DFT results

## Ruddlesden–Popper (RP) compound Ba5Zr4O13, fully relaxed
PBEsol results
remark: not checked against measurements
ΔE vs. 4 BaZrO3 (perovskite) + 1 BaO (rock salt): -207.2 meV per formula unit